Computed values

| Compound | Symmetry | System | Functional | Remark | Result |
|---|---|---|---|---|---|
| YTi₂Pd₉ | P4/mmm | neutral Ti-on-Pd antisite defect (site 2 of 4), supercell of 24 atoms | r2SCAN+SOC | - | density of states N(E) averaged over approximately E_F ± 0.4 eV 0.515 states/eV per atom |
| L12 FePd₃ | - | Pd-site Bi, on 1 of 24 sublattice sites | HSE | - | density of states N(E) averaged over approximately E_F ± 0.4 eV 0.373 states/eV per atom; spin polarisation in the vicinity of the Fermi level -32.40 %; highest spin magnetic moment among all atomic sites 3.874 μB |
| La2AgAu3Sn4 | P-4m2 | neutral Au vacancy (4-fold site), 30-atom cell, from the pure elements | SevenNet-0 (machine-learned potential) | - | ΔE_f 0.85 eV |
| Ta3TiC3Si | Cm | (010) surface, 7.6 Å film | HSE03 | - | density of states N(E) averaged over approximately E_F ± 0.2 eV 0.381 states/eV per atom |
| In₂PSb(100) | C2 | 17.5-Å-thick slab | r²SCAN | - | ionization potential (IP) 4.96 eV |
| AgIn₂SbTe₂(110) | Cmc2₁ | 13.7-Å-thick slab | HISS | - | electron affinity 3.85 eV |
| IrF₄(100) | Fdd2 | 14.0-Å-thick slab | GGA-PBEsol | doubtful: the gap is so narrow that the bands may be crossed or inverted | calculated bandgap 0.07 eV |
| Na₂ScCrSe₄ | P2/m | neutral Na-site vacancy (site 1 of 2), supercell of 32 atoms | PBEsol+DMFT | - | maximum long-time d-shell magnetic moment in the paramagnetic phase 3.274 μB; highest instantaneous on-site magnetic moment of the d electrons 3.478 μB |
| RhPdZnAl(110) | P4mm | 6.4-Å-thick slab | HSE12s | - | vacuum work function 4.64 eV |
| Pd4CuSn | C2/m | (010) surface, 17.2 Å film | r²SCAN | - | average nearest-neighbor distance 2.702 Å; distance between the top and bottom atomic planes of the slab 15.69 Å; shortest interatomic distance 2.673 Å |
| MgZnFe2Pd12 | I4/mmm | - | SevenNet-l3i5 (machine-learned potential) | - | E_f -0.26 eV/atom |
| ZnO | R3m | neutral H interstitial, O-rich limit, 32-atom supercell | r²SCAN | - | ΔE_f 1.54 eV |
| BaPbI | - | neutral I-site vacancy in a sheet, supercell of 24 atoms | HSE | - | highest spin magnetic moment among all atomic sites 0.073 μB |
| BaAgBiTe₃ | P2₁/m | - | HISS | - | calculated bandgap 1.48 eV |
| CaMg₅Y₄ | P4/mmm | - | r2SCAN+D3(BJ) | - | E_f -0.12 eV/atom |
| Zn₃Mo₂O₉ | P2₁/m | Zn-site Cd (site 3 of 3), on 1 of 6 sublattice sites | B1WC | - | calculated width of the largest electronic gap close to E_F 4.358 eV; calculated gap between the highest occupied and lowest unoccupied levels 4.358 eV |
| Ge₃SeTe₂(11-20) | P3m1 | 10.2-Å-thick slab | PET-MAD-S 1.6 (machine-learned potential) | - | surface energy γ 0.39 J/m² |
| La₂Rh₄GaSn₃ | P-4m2 | neutral Ga-on-La antisite defect, 30-atom supercell, elemental reference states | r²SCAN | - | ΔE_f 2.73 eV |
| Pt₂Au(0001) | P-3m1 | 20.9-Å-thick slab | r²SCAN | - | calculated bandgap 0.00 eV |
| WMoPt₂ | P4/mmm | Pt-site Ag, on 1 of 16 sublattice sites | r²SCAN | - | density of states N(E) averaged over approximately E_F ± 0.4 eV 0.715 states/eV per atom |
| NiAgCu5 | R3m | - | EAM (force field) | without LO-TO splitting | highest phonon wavenumber at q = 0 (without LO–TO splitting) 267 cm^-1 |
| ZrTe₂ | R-3m | sheet, 2-layer slab | r2SCAN+D3(BJ) | - | vacuum work function 4.97 eV |
| Sc₃Zr | P-6m2 | - | LDA | - | density of states N(E) averaged over approximately E_F ± 0.2 eV 1.926 states/eV per atom; mean Fermi speed 1.982 10⁵ m/s |
| Hf4NO | P21/c | (110) surface, 9.3 Å film | mBEEF | - | density of states N(E) averaged over approximately E_F ± 0.2 eV 0.676 states/eV per atom |
| Sc₂AuGa₃ | P3m1 | - | r²SCAN | - | V/N 18.3 Å3/atom |
| alpha-Sn | - | substitutional Fe, x_Fe = 12.5% | GGA-PBEsol | - | density of states N(E) averaged over approximately E_F ± 0.4 eV 0.665 states/eV per atom; spin polarisation in the vicinity of the Fermi level -34.62 %; total spin moment per cell 2.582 μB; highest spin magnetic moment among all atomic sites 2.548 μB |
| NbWMo₄(100) | Cmm2 | 4.7-Å-thick slab | HSE | - | density of states N(E) averaged over approximately E_F ± 0.2 eV 0.779 states/eV per atom |
| Nb₄Ru₅Ir(100) | P-1 | 8.9-Å-thick slab | r2SCAN+SOC | - | density of states N(E) averaged over approximately E_F ± 0.2 eV 0.671 states/eV per atom |
| VMnRuCo(110) | F-43m | 4.1-Å-thick slab | r2SCAN+rVV10 | doubtful | surface energy γ 2.69 J/m² |
| La6NbO12 | R-3 | Ca substituting for La, 1 in 12 | r²SCAN | - | a-axis length 10.29 Å; lattice parameter c 9.887 Å; average distance from the dopant site to its 7 nearest neighbors 2.479 Å; relative change in volume per atom -0.880 % |
| K₆Fe₂O₅ | Cm | neutral O-site vacancy (site 3 of 3), 26-atom supercell, elemental reference states | GGA-PBEsol | doubtful | ΔE_f 4.75 eV |
| Y4Pd3Cu | Pmm2 | - | r²SCAN | - | density of states N(E) averaged over approximately E_F ± 0.4 eV 0.647 states/eV per atom |